Crystal, Space group, Method, net spin moment [μB/atom]
CuHgSCl, Pmma, HSE06+D3, 0.0
Ta2WOs3, P63/mmc, r2SCAN, 0.0
orthorhombic NiTeO3·H2O, Cmc21, r²SCAN+U, 0.0
monoclinic GeSbSe2I, C2/m, optB86b-vdW, 0.0